Computed values

Compound & Space group & System & Theory & Remark & Result \\
\hline
gas-phase reaction Hf(CH3O)3Cp + Si(NH2)4 → Hf(CH3O)2(NH2)Cp + Si(NH2)3(OCH3) & - & second reactant: a molecular model of an amino group; surface modeled: silicon nitride & PW6B95-D3(BJ)//ωB97X-D3(BJ) & not checked against measurements; another of the model's groups binds in the highest saddle, which may lie too low & 298 K enthalpy of the transition structure for elementary step 1 of 2 on the singlet PES relative to infinitely separated reactants -62.1 kJ/mol \\
Si–O bond scission by H$_{3}$PO$_{4}$(aq) at Si(OH)$_{2}$-O in the Si(OH)$_{2}$O(SiH$_{2}$O)$_{2}$ ring model of strained SiO$_{2}$ & - & 3 further explicit waters, etchant at 1 mol/L, associative path & PBE0-D3(BJ)/SMD//B3LYP-D4 & this method missed its lab check & maximum Gibbs energy rise from the reactants or any minimum to a later transition state at 25 °C 69.3 kJ/mol; log10 k (Eyring, per bond, k in s⁻¹, 25 °C, 1 M etchant) 0.7 \\
CH$_{2}$CHCH$_{2}$O on Co(0001) & - & - & rev-vdW-DF2 & - & sum of net atomic Bader charges over the adsorbate -0.89 e; adsorption-induced work function shift Δφ for a surface area of 0.85 nm² per adsorbate -0.87 eV; maximum harmonic vibrational wavenumber of the adsorbate 3024 cm-1 \\
monoclinic HfO2 & P21/c & Ti on Hf's site next to a vacancy of O, charge -2, spin 1, on the O site with 4 Hf at a mean 2.20 Å, about C1 symmetry, nucleus: Hf with 7 O at 2.08 to 2.27 Å, 3.39 Å from the atom with the most spin & PBEsol on HSE06 geometries & - & net spin within the atom's Voronoi cell 0.015 electrons \\
the aqueous oxidation of the Ge-Si bond of Ge(OH)2F-SiH3 (a cluster model of SiGe) by H2O2 & - & 3 further explicit waters, etchant at 1 mol/L, multistep oxidation & r²SCAN-D4/SMD//B3LYP-D4 & this method missed its lab check; no saddle was found, so a constrained structure stands in for it & free energy of the Si–O bond-forming transition state TS1 relative to the isolated reactants at 25 °C 31.8 kJ/mol \\
the gas-phase dissociation BBr2 → BBr + Br & - & - & ωB97M-V//ωB97X-D3(BJ) & not checked against measurements & bond cleavage energy at 0 K 2.62 eV \\
wet-etch step in which HCl(aq) cleaves the Ga-O bond of Ga(OH)$_{2}$(H$_{2}$O)-OSn(OH)$_{3}$ (a cluster standing in for IGZO, ITO or another oxide of In, Ga, Zn or Sn) & - & 3 further explicit waters, etchant at 1 mol/L, its parts already together, a path on which the metal first binds the new group & ωB97M-V/SMD//B3LYP-D4 & this method missed its lab check; the change with temperature is unreliable; the vibrations don't confirm a saddle; the metal has fewer neighbors than in many solids, so may react far more easily than its film; the metal may hold too few waters; ωB97M-V's barriers on metals are below measured ones; forms with a further bridge, which can be much lower, were left out & maximum Gibbs energy rise from the reactants or any minimum to a later transition state at 80 °C 22.7 kJ/mol; common logarithm of the transition-state theory (TST) rate per bond per second with 1 molar pre-associated etchant at 80 °C 9.5 \\
pair of neutral F and Ru atoms in vacuum & - & lowest electronic state found, classical scattering by the repulsive part of the potential, by centre-of-mass energy & scalar-relativistic PBE0 & not checked against measurements & transport cross section at 100 eV 2.71 Å²; transport cross section at 300 eV 1.64 Å²; transport cross section at 1000 eV 0.860 Å²; transport cross section at 3000 eV 0.398 Å² \\